Q: What does PBEsol give for the (010) surface of Ca2PtAu in Amm2 (3.9 Å film) (remark: doubtful)?
A: The density of states N(E) averaged over approximately EF ± 0.2 eV is 0.611 states/eV per atom.

Task: estimate the r²SCAN+rVV10 result for the orthorhombic MgRh2Si (001) surface in Cmcm (film 7.0 angstroms in thickness).
Answer: density of states N(E) averaged over approximately EF ± 0.2 eV 0.418 states/eV per atom

Task: estimate the PBEsol result for tetragonal Hf5In3 in P4/mmm.
Answer: density of states N(E) averaged over approximately EF ± 0.2 eV 0.910 states/eV per atom, G_VRH 43.26 GPa, VRH Young's modulus 113.7 GPa, elastic stiffness coefficient c11 193.4 GPa, elastic stiffness coefficient c12 21.01 GPa and elastic stiffness coefficient c13 81.81 GPa

Q: What does optB86b-vdW give for trigonal Ir2In3 in P-3m1?
A: The density of states N(E) averaged over approximately EF ± 0.2 eV is 0.612 states/eV per atom.

Task: estimate the HSE06 result for the orthorhombic Ti3In (100) surface in Pmmn (film 11.8 angstroms in thickness).
Answer: density of states N(E) averaged over approximately EF ± 0.2 eV 0.547 states/eV per atom

Q: What does PBEsol give for a film with its surfaces parallel to the (11-20) planes of Zr2InN (slab thickness of about 10 Å, surface indexed in the ordered cell)?
A: The density of states N(E) averaged over approximately EF ± 0.2 eV is 0.439 states/eV per atom.

Q: What does LDA give for the (110) surface of Nb5Ir4Pd in P4/mmm (4.0 Å film)?
A: The density of states N(E) averaged over approximately EF ± 0.2 eV is 1.107 states/eV per atom.

Q: What does HSE06 give for the orthorhombic MoCoNi2Si5 (010) surface in Imm2 (film 7.6 angstroms in thickness)?
A: The density of states N(E) averaged over approximately EF ± 0.2 eV is 0.271 states/eV per atom.

Q: What does r²SCAN+rVV10+SOC give for the orthorhombic Hf2AlSi2 (100) surface in Immm (film 5.7 angstroms in thickness)?
A: The density of states N(E) averaged over approximately EF ± 0.2 eV is 0.765 states/eV per atom.

Task: estimate the vdW-DF-cx result for the hexagonal TaFeB (10-10) surface in P-62m (film 20.5 angstroms in thickness).
Answer: density of states N(E) averaged over approximately EF ± 0.2 eV 0.612 states/eV per atom

Q: What does HSEsol give for SnCoGe in F-43m?
A: The density of states N(E) averaged over approximately EF ± 0.2 eV is 0.400 states/eV per atom and the mean carrier speed at the Fermi energy is 7.624 10⁵ m/s.

Q: What does r2SCAN give for the (110) surface of Co4Pt3Pd2Ni in P4/mmm (7.5 Å film)?
A: The density of states N(E) averaged over approximately EF ± 0.2 eV is 0.927 states/eV per atom, the spin polarization near the Fermi level is -63.46 % and the highest spin moment of any atom is 2.276 Bohr magnetons.

Task: estimate the PBEsol result for the tetragonal Ag3Sn (100) surface in I4/mmm (film 6.3 angstroms in thickness).
Answer: density of states N(E) averaged over approximately EF ± 0.2 eV 0.418 states/eV per atom

Q: What does HSE12s give for the trigonal PdNiIn3 (11-20) surface in P-3m1 (film 8.9 angstroms in thickness)?
A: The density of states N(E) averaged over approximately EF ± 0.2 eV is 0.348 states/eV per atom.

Q: What does vdW-DF3-opt1 give for rhombohedral Mn3Fe2Co2 in R-3m?
A: The density of states N(E) averaged over approximately EF ± 0.2 eV is 1.563 states/eV per atom.

Q: What does HSE06 give for the orthorhombic MgZr3Pt2PdAl2 (010) surface in Amm2 (film 6.2 angstroms in thickness) (remark: doubtful)?
A: The density of states N(E) averaged over approximately EF ± 0.2 eV is 0.728 states/eV per atom.

Q: What does BLYP give for the (010) surface of NbCo2B2 in Cmc21 (19.0 Å film)?
A: The density of states N(E) averaged over approximately EF ± 0.2 eV is 0.739 states/eV per atom.

Q: What does BLYP give for the rhombohedral LaYS2 (11-20) surface in R-3m (film 7.9 angstroms in thickness)?
A: The density of states N(E) averaged over approximately EF ± 0.2 eV is 0.675 states/eV per atom.

Task: estimate the mBEEF result for the hexagonal Ca3Sn (0001) surface in P63/mmc (film 11.1 angstroms in thickness).
Answer: density of states N(E) averaged over approximately EF ± 0.2 eV 0.646 states/eV per atom

Task: estimate the PBEsol result for the rhombohedral TaNiSi (11-20) surface in R-3m (film 3.9 angstroms in thickness).
Answer: density of states N(E) averaged over approximately EF ± 0.2 eV 0.980 states/eV per atom

Q: What does HSE06 give for the (110) surface of CoNi2B in Cmcm (10.3 Å film)?
A: The density of states N(E) averaged over approximately EF ± 0.2 eV is 0.263 states/eV per atom, the spin polarization near the Fermi level is -9.26 % and the highest spin moment of any atom is 2.131 Bohr magnetons.

Q: What does BEEF-vdW give for rhombohedral Sc2SiSe in R-3m?
A: The density of states N(E) averaged over approximately EF ± 0.2 eV is 0.221 states/eV per atom and the mean carrier speed at the Fermi energy is 5.099 10⁵ m/s.

Task: estimate the WC result for the monoclinic MoRu6 (001) surface in C2/m (film 11.9 angstroms in thickness).
Answer: density of states N(E) averaged over approximately EF ± 0.2 eV 1.180 states/eV per atom

Task: estimate the OFR2 result for tetragonal Ti3Nb2 in I4/mmm.
Answer: density of states N(E) averaged over approximately EF ± 0.2 eV 1.713 states/eV per atom

Q: What does HSE06 give for the tetragonal LaAu2ZnAl (100) surface in I-4m2 (film 4.2 angstroms in thickness)?
A: The density of states N(E) averaged over approximately EF ± 0.2 eV is 0.987 states/eV per atom.

Task: estimate the PBEsol result for the tetragonal WMn2Ga (110) surface in P4/mmm (film 4.2 angstroms in thickness).
Answer: density of states N(E) averaged over approximately EF ± 0.2 eV 0.563 states/eV per atom, spin polarization near the Fermi level -27.88 % and highest spin moment of any atom 1.854 Bohr magnetons

Q: What does PBEsol give for the (101) surface of Mg4ZrAg5 in P4/mmm (12.4 Å film) (remark: doubtful)?
A: The density of states N(E) averaged over approximately EF ± 0.2 eV is 0.463 states/eV per atom.

Task: estimate the r2SCAN result for orthorhombic Ba3Ga2Ge2 in Immm.
Answer: density of states N(E) averaged over approximately EF ± 0.2 eV 0.335 states/eV per atom

Task: estimate the r2SCAN result for the tetragonal Ca3Ag2Zn (110) surface in P4/mmm (film 5.1 angstroms in thickness).
Answer: density of states N(E) averaged over approximately EF ± 0.2 eV 0.767 states/eV per atom

Q: What does HSE06 give for tetragonal CoPtNi2Al4 in P4mm?
A: The density of states N(E) averaged over approximately EF ± 0.2 eV is 0.277 states/eV per atom, the spin polarization near the Fermi level is -5.00 % and the highest spin moment of any atom is 1.375 Bohr magnetons.

Task: estimate the r2SCAN result for the (11-20) surface of Cu2SnP2 in P-3m1 (3.8 Å film).
Answer: density of states N(E) averaged over approximately EF ± 0.2 eV 0.579 states/eV per atom

Task: estimate the SG4 result for a film with its surfaces parallel to the (10-11) planes of Pt2Sn5 (thickness ≈ 8 Å, Pb substituted for the outermost Sn).
Answer: density of states N(E) averaged over approximately EF ± 0.2 eV 0.405 states/eV per atom